crystal & case & theory & remark & ¹⁷O quadrupolar coupling constant C_Q [MHz] \\
\hline
amorphous ternary oxide containing gallium and zinc in a mole ratio of 1 to 5 & O atom (bonded to 2 Ga and 1 Zn; 3.14 Å from the defect) at an O vacancy (charge +2; the missing O was bonded to 1 Ga and 3 Zn; nearest metals Ga at 2.0 Å, Zn at 2.1 Å, Zn at 2.6 Å, Zn at 2.7 Å and Ga at 3.2 Å) & HSE06 on r²SCAN geometries & such values missed their lab check; a learned potential made the glass & 4.90 \\